Calculated properties

compound & space group & case & method & remark & maximum zone-center phonon frequency (no LO-TO splitting) [1/cm] \\
\hline
BaMgOS & P6_3mc & - & GGA-PBEsol & without LO-TO splitting & 634 \\
mercury zinc selenide Hg3ZnSe4 & R3m & (11-20) in-plane biaxial strain of +1% & GGA-PBEsol & without LO-TO splitting & 209 \\
Cd4SnSe2Te3 & R3m & fixed Pb4SnSe2Te3 cell & PET-OMAD-S (machine-learned potential) & without LO-TO splitting & 143 \\
In3AlP3Sb & Pmm2 & (100) in-plane biaxial strain of +2% & GGA-PBEsol & without LO-TO splitting & 364 \\
intermetallic ZrTiW4Mo6 & C2/m & - & HSE06 hybrid DFT & without LO-TO splitting & 296 \\
NbV2SiC4 & P3m1 & - & r2SCAN meta-GGA & without LO-TO splitting & 748 \\
LaLiSTe & R-3m & +1.5% (10-10) biaxial strain, out-of-plane dimension fixed & HSE12s & without LO-TO splitting & 302 \\
CsCl-type NiMn & - & +1.5% strain applied along the [111] axis & GGA-PBEsol & without LO-TO splitting & 260 \\
Cu2Ga2SeTe3 & C2 & (001) in-plane biaxial strain of -1.2% & r2SCAN meta-GGA & without LO-TO splitting & 228 \\
silver bismuthate & C2/m & - & PET-OMAD-S (machine-learned potential) & without LO-TO splitting & 506 \\
Li2AlIrO4 & P2/m & +1% biaxial strain in the (100) plane & r2SCAN meta-GGA & without LO-TO splitting & 614 \\
Ga5As4Sb & I-4m2 & fixed In5As4Sb cell & PET-MAD-S 1.6 (machine-learned potential) & without LO-TO splitting & 222 \\
zirconium titanium tin sulfide ZrTiSnS6 & Cm & - & MACE-MPA-0+D3(BJ) (machine-learned potential) & without LO-TO splitting & 337 \\
AgBiOSe & P4/nmm & - & GGA-PBEsol & without LO-TO splitting & 397 \\
Cu2Sb-type manganese aluminum germanide & - & (110) in-plane biaxial strain of -2% & GGA-PBEsol & without LO-TO splitting & 361 \\
inverse perovskite Sc3InN & - & - & DFT-LDA & without LO-TO splitting & 512 \\
intermetallic Y3Ru2In & P4/mmm & (110) in-plane biaxial strain of -1% & HSE06 hybrid DFT & without LO-TO splitting & 224 \\
intermetallic Ba2AuCu & Fm-3m & fixed Ca2AuCu cell & r2SCAN meta-GGA & without LO-TO splitting & 143 \\
IrRh5Ni3 & P31m & - & r2SCAN meta-GGA & without LO-TO splitting & 264 \\
intermetallic RuCu8 & I4/mmm & - & GGA-PBEsol & without LO-TO splitting & 239 \\
intermetallic LuAl & Pm-3m & -0.8% strain applied along the [001] axis & optB86b-vdW & without LO-TO splitting & 235 \\
Cu2AlBSe4 & I-4 & - & GGA-PBEsol & without LO-TO splitting & 548 \\
intermetallic Ti3Ir2Pt & P4/mmm & (001) in-plane biaxial strain of -1.2% & PET-OMAD-S (machine-learned potential) & without LO-TO splitting & 295 \\
SrCaZn2Sn2 & P3m1 & - & PET-OMAD-S (machine-learned potential) & without LO-TO splitting & 190 \\